Computed values

indium mononitride (InN) (Cmc2₁) / PBEsol / a 3.539 Å / length of lattice vector b 6.128 Å / lattice parameter c 5.716 Å / ρ_calc 6.902 g/cm3 / average nearest-neighbour interatomic distance 2.157 Å / average nearest-neighbor distance around In (CN = 4) 2.159 Å; vs lab value: InN (hexagonal, P63mc): density 6.88 g/cm³ (298 K)
CaMoO4 (I41/amd), on the lattice of CaCrO4 / PBEsol (remark: doubtful) / orientationally averaged effective hole mass (harmonic average) 2.494 m0
hcp Zn (P63/mmc), +2.4% uniaxial strain along [11-20] / PBE / N(E) within ~0.2 eV of EF 0.224 states/eV per atom / Fermi velocity averaged over the Fermi surface 12.96 10⁵ m/s
B2 rhodium aluminide (Pm-3m), P = 6 GPa / r2SCAN (remark: without LO-TO splitting) / highest phonon wavenumber at q = 0 (without LO–TO splitting) 310 cm⁻¹